LaFePS (P4/nmm, #129); WC; density of states within about 0.2 eV of the Fermi level 0.556 states/eV per atom
ordered Sn<sub>0.5</sub>Ge<sub>0.5</sub> (P6<sub>3</sub>/mmc, #194); revPBE; density of states within about 0.2 eV of the Fermi level 0.497 states/eV per atom
MnP-type NiSi (Pnma, #62), -1.5% biaxial strain in the (100) plane; r2SCAN meta-GGA; density of states within about 0.2 eV of the Fermi level 0.270 states/eV per atom
CoNi<sub>3</sub>SiPb<sub>3</sub> (Pm, #6); DFT-LDA; density of states within about 0.2 eV of the Fermi level 0.508 states/eV per atom
NaAlSi (P4/nmm, #129), +1.5% uniaxial strain along [001]; DFT-LDA; density of states within about 0.2 eV of the Fermi level 0.150 states/eV per atom; energy relative to the unstrained cell 0.943 meV/atom; uniaxial stress, positive in tension 0.921 GPa
PtNi3Si4 (Pm); r2SCAN+rVV10; density of states within about 0.2 eV of the Fermi level 0.253 states/eV per atom
SnMoS<sub>4</sub> (P3m1, #156); vdW-DF; density of states within about 0.2 eV of the Fermi level 0.328 states/eV per atom
Ru3Co2Ni (P-3m1), on the lattice of Fe3Co2Ni; DFT-LDA; density of states within about 0.2 eV of the Fermi level 1.479 states/eV per atom; largest spin moment on one atom 0.000 μB
ZrNbTa<sub>2</sub>Si<sub>2</sub> (Amm2, #38), at 6 GPa; SCAN; density of states within about 0.2 eV of the Fermi level 0.636 states/eV per atom
MnP-type PdSi, at 1.5 GPa; WC (remark: doubtful: the k-mesh, or the interpolation on it, may be too coarse); density of states within about 0.2 eV of the Fermi level 0.273 states/eV per atom
PVTe<sub>4</sub> (Cmmm, #65), at 0.5 GPa; DFT (PBE); density of states within about 0.2 eV of the Fermi level 0.827 states/eV per atom; spin polarisation near the Fermi level 36.05 %; largest spin moment on one atom 1.382 μB
PbZnTe<sub>2</sub> (R-3m, #166); DFT (PBE); density of states within about 0.2 eV of the Fermi level 0.186 states/eV per atom; mean Fermi velocity 5.689 10⁵ m/s
Mn<sub>3</sub>BN<sub>3</sub> (P4/mmm, #123); r2SCAN meta-GGA; density of states within about 0.2 eV of the Fermi level 0.436 states/eV per atom; spin polarisation near the Fermi level 26.01 %; largest spin moment on one atom 3.176 μB
BiCuCoSn (P3m1, #156); r2SCAN meta-GGA; density of states within about 0.2 eV of the Fermi level 0.586 states/eV per atom; mean Fermi velocity 5.151 10⁵ m/s
Nb<sub>5</sub>Al<sub>2</sub>C<sub>3</sub> (R-3m, #166); DFT (PBEsol); density of states within about 0.2 eV of the Fermi level 0.304 states/eV per atom
TlAl<sub>2</sub> (P-3m1, #164); DFT-LDA; density of states within about 0.2 eV of the Fermi level 0.448 states/eV per atom; mean Fermi velocity 11.41 10⁵ m/s
Ti<sub>3</sub>Mn<sub>3</sub>Sn<sub>2</sub> (P-6m2, #187), -0.5% uniaxial strain along [0001]; DFT (PBE) (remark: doubtful); density of states within about 0.2 eV of the Fermi level 1.183 states/eV per atom; spin polarisation near the Fermi level -24.27 %; largest spin moment on one atom 2.703 μB; energy relative to the unstrained cell 0.084 meV/atom; uniaxial stress, positive in tension -0.670 GPa
FeCoAl<sub>2</sub> (Pmc2<sub>1</sub>, #26); vdW-DF-cx; density of states within about 0.2 eV of the Fermi level 0.876 states/eV per atom; spin polarisation near the Fermi level -47.52 %; largest spin moment on one atom 1.911 μB
VMoS<sub>4</sub>, 2D sheet; DFT (PBEsol); density of states within about 0.2 eV of the Fermi level 0.401 states/eV per atom; spin polarisation near the Fermi level 15.06 %; largest spin moment on one atom 0.555 μB
Hf<sub>2</sub>ZrMoN<sub>4</sub> (P3m1, #156), +2% biaxial strain in the (0001) plane, other dimensions held; DFT (PBEsol); density of states within about 0.2 eV of the Fermi level 0.400 states/eV per atom; energy relative to the unstrained cell 14.70 meV/atom; mean in-plane stress, positive in tension 9.996 GPa
CoNiCu2 (Pmm2), -1% uniaxial strain along [100]; DFT (PBE); density of states within about 0.2 eV of the Fermi level 0.890 states/eV per atom; spin polarisation near the Fermi level -55.62 %; largest spin moment on one atom 1.776 μB; energy relative to the unstrained cell 0.925 meV/atom
FeBC (P63mc); DFT (PBE); density of states within about 0.2 eV of the Fermi level 0.427 states/eV per atom; spin polarisation near the Fermi level -26.48 %; largest spin moment on one atom 2.523 μB
Ni<sub>2</sub>GaAs (Pmc2<sub>1</sub>, #26), +1.5% shear strain between [010] and [001]; vdW-DF-C09; density of states within about 0.2 eV of the Fermi level 0.380 states/eV per atom
RbO (Fm-3m); DFT (PBEsol); density of states within about 0.2 eV of the Fermi level 3.378 states/eV per atom; mean Fermi velocity 1.445 10⁵ m/s; energy relative to the P-62m structure 630.2 meV/atom